Computed values

AgI3 [R-3m], at 3 GPa by CAM-B3LYP -> theoretical smallest valence-to-conduction band gap at the same k-point 3.091 eV
C11H20N2Se3 [P1] by HSE06+D3(BJ) -> theoretical smallest valence-to-conduction band gap at the same k-point 2.781 eV
Al2Ag2S3Te [C2], -0.8% uniaxial strain along [001] by GW (G₀W₀@HSE06) -> theoretical smallest valence-to-conduction band gap at the same k-point 3.035 eV
SiI4 (tetraiodosilane) [I-43m] by HSE06+D3 -> theoretical smallest valence-to-conduction band gap at the same k-point 3.380 eV, median optical transition energy 8.263 eV
Hg2Cd5Te7 [R3m] by DFT (LDA) (remark: doubtful: the gap is so narrow that the bands may be crossed or inverted) -> theoretical smallest valence-to-conduction band gap at the same k-point 0.115 eV
TiHfCa3O7 [I4mm], at 12 GPa by GW (G₀W₀@r2SCAN) -> theoretical smallest valence-to-conduction band gap at the same k-point 4.262 eV
NiCrF6 [R-3], -3% biaxial strain in the (0001) plane by r2SCAN0 -> theoretical smallest valence-to-conduction band gap at the same k-point 3.795 eV, maximum site-projected spin moment 1.831 μ_B, total energy per atom referenced to zero strain 3.321 meV atom⁻¹, mean biaxial stress (tension positive) -1.667 GPa
CH7N7O4 [Pc], -2% biaxial strain in the (001) plane by HSE06+D3(BJ) (remark: doubtful: the cell isn't fully relaxed) -> theoretical smallest valence-to-conduction band gap at the same k-point 4.049 eV, hole conductivity effective mass (directional harmonic mean) 4.533 mₑ, total energy per atom referenced to zero strain 0.283 meV atom⁻¹, mean biaxial stress (tension positive) -0.257 GPa
Zn4MgSe4Te [Imm2], -2.4% biaxial strain in the (001) plane by mBJ -> theoretical smallest valence-to-conduction band gap at the same k-point 2.406 eV
Bi4Te4SeS [P2/m], -2.25% uniaxial strain along [010], other dimensions held by evGW@r2SCAN -> theoretical smallest valence-to-conduction band gap at the same k-point 0.693 eV
C18H16Cl2N4Pd [P-1] by HSE06+D3 -> theoretical smallest valence-to-conduction band gap at the same k-point 4.215 eV, hole conductivity effective mass (directional harmonic mean) 6.374 mₑ
RbNa5As2 [Immm] by PBE0 -> theoretical smallest valence-to-conduction band gap at the same k-point 0.909 eV
chalcopyrite copper gallium disulfide [I-42d], +1.5% uniaxial strain along [100], other dimensions held by GW (G₀W₀@r2SCAN) -> theoretical smallest valence-to-conduction band gap at the same k-point 1.602 eV [expt.: unstrained CuGaS2 (I-42d): band gap 2.33 eV]
Lu8O8H7F [R3m], at 5 GPa by DD-r2SCANH -> theoretical smallest valence-to-conduction band gap at the same k-point 5.199 eV
epsilon-bismuth(III) oxide by SCAN -> theoretical smallest valence-to-conduction band gap at the same k-point 2.543 eV [expt.: Bi2O3 (β, tetragonal, P-421c): band gap 2.58 eV]
TlK2As [Amm2] by CAM-B3LYP -> theoretical smallest valence-to-conduction band gap at the same k-point 2.916 eV
Al3Ga5Te3Se5 [P3m1], +3.6% shear strain between [11-20] and [1-100] by vdW-DF3-opt2 -> theoretical smallest valence-to-conduction band gap at the same k-point 0.315 eV
SnHfCd2Cu4S8 [Amm2], +1.6% uniaxial strain along [100] by DFT-HSE06 -> theoretical smallest valence-to-conduction band gap at the same k-point 1.648 eV, total energy per atom referenced to zero strain 1.088 meV atom⁻¹, σ_uniaxial (tensile > 0) 1.117 GPa
Cd4SSe2Te [P-4m2], +1% uniaxial strain along [001], other dimensions held by DFT-HSE06 -> theoretical smallest valence-to-conduction band gap at the same k-point 1.309 eV, total energy per atom referenced to zero strain 0.297 meV atom⁻¹, σ_uniaxial (tensile > 0) 0.597 GPa
Sc4C3 [I-43d], +0.5% biaxial strain in the (001) plane by TM -> theoretical smallest valence-to-conduction band gap at the same k-point 0.417 eV
SnCu2Te3 [Cmc21], +2% biaxial strain in the (001) plane, other dimensions held by DFT-HSE06 (remark: doubtful) -> theoretical smallest valence-to-conduction band gap at the same k-point 0.442 eV
SnPb5Se6 [P-3m1] by B3LYP -> theoretical smallest valence-to-conduction band gap at the same k-point 1.061 eV
Ba2GeO2S2 [P21/m] by DSH -> theoretical smallest valence-to-conduction band gap at the same k-point 4.936 eV
BiSbOS2 [Cmc21] by DFT-HSE06 -> theoretical smallest valence-to-conduction band gap at the same k-point 1.621 eV